DFT results

When the Cd_Al defect (4-fold site) in θ-Al₂O₃ (1 in 16) is calculated with HSE06 (remark: doubtful: the cell isn't fully relaxed), the calculated widest gap in the density of states around EF is 4.594 eV, the calculated gap between the highest occupied and lowest unoccupied levels is 1.201 eV, the total magnetic moment per cell is 1 μ_B and the maximum site-projected spin moment is 0.684 μ_B. In experiments on undoped Al2O3 (θ, C2/m), the band gap is 7.4 eV.
We ran HSE06 on AgCuF3 (Pnma) and found that its maximum site-projected spin moment is 0.871 μ_B.
When PdSiS₂Se (C2/m) is calculated with SOGGA, the calculated widest gap in the density of states around EF is 0.966 eV and the calculated gap between the highest occupied and lowest unoccupied levels is 0.966 eV.
We ran PET-OMat-S (machine-learned potential) on Co₄Si₃Ge (Cm) and found that its K0 is 172 GPa.
When Ti3VC2N2 (C2/m) is calculated with PBEsol, the density of states within about 0.2 eV of the Fermi energy is 0.453 states/eV per atom, the Voigt–Reuss–Hill shear modulus is 209.1 GPa, the Hill Young's modulus EH is 507.5 GPa, the νH is 0.213, the isotropic aggregate VP is 10.23 km/s and the isotropic aggregate VS is 6.173 km/s.
When the Au_Ir defect (site 1 of 2) in Ru₃Ir₂ (P6̄m2) (6.25% Au) is calculated with HSE06, the density of states within about 0.4 eV of the Fermi energy is 0.675 states/eV per atom.
We ran r²SCAN on the Ti_W[0] defect in TiWP₂ (P3̄m1) (36-atom cell) and found that its density of states within about 0.4 eV of the Fermi energy is 0.477 states/eV per atom.
When AgAu₃Sn (Cm) is calculated with r²SCAN, the cell volume per atom is 19 Å3/atom.
When the Vac_O[0] defect (3-fold site) in NaBiHf₂O₆ (C2/m) (30-atom cell) is calculated with r²SCAN, the greatest distance moved by any host atom is 1.079 Å.
When the (101) face of Hf₃Si₂ (P4/mbm) (9.6 Å film) is calculated with PBEsol, the E_vac − EF is 3.8 eV.
We ran HSE12s on a sheet of TiS3 and found that its electron affinity is 4.7 eV.
When a 2D form of LaTe₂S is calculated with PBEsol (remark: doubtful), the E_vac − EF is 4.8 eV.
When the Br_Se defect (site 2 of 5) in Ga₇AlTe₃Se₅ (P3m1) (1 in 15) is calculated with r²SCAN+D3(BJ)-ATM (remark: doubtful: it includes the strain energy of another functional's geometry), the substitution energy is 1.6 eV.
When KNOF2 (Pnma) is calculated with r²SCAN, the cell volume per atom is 15 Å3/atom.
We ran r²SCAN+SOC on the Vac_Si[0] defect in LaAl₂Si₂ (P3̄m1) (45-atom cell, from the pure elements) (remark: doubtful: it includes the strain energy of another functional's geometry) and found that its formation energy E_f is 2.2 eV.
We ran PBEsol on the (100) face of ErPt (Pnma) (3.5 Å film) and found that its specific surface energy is 1.3 J m⁻².
When Sc₄TaN₅ (Immm) is calculated with LDA, the density of states within about 0.4 eV of the Fermi energy is 0.199 states/eV per atom.
When B1 PbSe is calculated with r²SCAN+rVV10, the calculated widest gap in the density of states around EF is 0.629 eV and the calculated gap between the highest occupied and lowest unoccupied levels is 0.629 eV. Measurements on PbSe (Fm-3m) find a band gap of 0.28 eV (direct).
When the Vac_Zn[0] defect (site 3 of 7) in MgZn₇S₇Te (P1) (32-atom cell, from the pure elements) is calculated with HSE06 (remark: doubtful: it includes the strain energy of another functional's geometry), the formation energy E_f is 2.6 eV.
We ran LDA+U on the Bi_Si defect in SiWO₅ (C2/c) (1 in 4) (remark: doubtful: the moment doesn't fit the electron count, so bands are partly filled on this k-mesh) and found that its total magnetic moment per cell is 0.851 μ_B and its maximum site-projected spin moment is 0.136 μ_B.
We ran SCAN on AgZnGaTe₃ (Cm) (remark: doubtful: the gap is so narrow that the bands may be inverted) and found that its harmonic mean of the directional hole effective masses is 0.106 m_0.
When a neutral H interstitial in CaAu2Ge2 (I4/mmm) (25-atom cell, from the pure elements) is calculated with r²SCAN, the formation energy E_f is 0.6 eV.
We ran LDA on the (112̄0) face of Ti₃AgS₆ (R3̄) (8.8 Å film) and found that its density of states within about 0.2 eV of the Fermi energy is 0.430 states/eV per atom.
We ran r²SCAN on a 2D form of WMo₂Se₄Te₂ and found that its calculated widest gap in the density of states around EF is 1.401 eV and its calculated gap between the highest occupied and lowest unoccupied levels is 1.401 eV.
When CsNiC₃N₃S₃ (P2₁/c) is calculated with HSE06, the calculated widest gap in the density of states around EF is 3.334 eV, the calculated gap between the highest occupied and lowest unoccupied levels is 3.334 eV and the maximum site-projected spin moment is 1.702 μ_B.
We ran HSE06 on the (112̄0) face of GdGa₂ (P6/mmm) (4.2 Å film) and found that its E_vac − EF is 3.9 eV.
We ran r²SCAN on the Vac_Ge[0] defect (site 1 of 2) in HfTiGe₂O₈ (Imm2) (24-atom cell) and found that its calculated gap between the highest occupied and lowest unoccupied levels is 0.000 eV.
When a neutral Se vacancy (site 3 of 4) in Pb7SnSe8 (P-1) (32-atom cell, from the pure elements) is calculated with r²SCAN+rVV10+SOC (remark: doubtful: it includes the strain energy of another functional's geometry), the formation energy E_f is 2.3 eV.
When the (100) face of HfAuAg (P4/nmm) (10.3 Å film) is calculated with rev-vdW-DF2, the E_vac − EF is 4.1 eV.
We ran r²SCAN on TiRh₇ (Fm3̄m) and found that its density of states within about 0.4 eV of the Fermi energy is 0.951 states/eV per atom.
We ran r²SCAN on the (100) face of BaMn₂PAs (I4mm) (5.7 Å film) and found that its density of states within about 0.2 eV of the Fermi energy is 0.438 states/eV per atom, its near-EF spin polarization is -0.52 % and its maximum site-projected spin moment is 3.224 μ_B.
When the Vac_Pt[0] defect (next to 5 Pd and 7 Pt) in Pt₄Pd₃ (Immm) (35-atom cell) is calculated with r²SCAN+SOC, the density of states within about 0.4 eV of the Fermi energy is 1.427 states/eV per atom.